Calculated properties

Formula	Case	Functional	Remark	Zn Bader charge (ground state) [e]	QTAIM charge of Zn in the presence of the core hole, including the hole's charge [e]
amorphous InGaZnO4 bearing 6.9 OH groups per square nanometer	surface Zn atom (bonded to 4 O, and to F of the adsorbate; 1.3 Å below the adsorbate-free surface's top heavy atom) beside reacted F2 (split into F (on Ga and Zn) and F (on Ga)), adsorbate coverage of 0.86 per nm²	r2SCAN on r2SCAN+rVV10 geometries	one small patch, and a learned potential made the glass; the surface is metastable, as it has a lower form; other products may be lower	1.38	1.98
fluorinated wurtzite ZnO(10-10), with 11.9 F per nm²	surface Zn atom (bonded to 3 F and O, and to Cl of the adsorbate; 1.4 Å below the adsorbate-free surface's top heavy atom; Zn-F 1.94 to 2.03 Å, Zn-O 2.09 Å, Zn-adsorbate Cl 2.45 Å) beside reacted HfCl4 (split into Cl3Hf (on F, O and Zn) and Cl (on Zn)), coverage 0.75 per nm²	r2SCAN on r2SCAN+rVV10 geometries	the surface is metastable, as it has a lower form; other products may be lower	1.44	2.04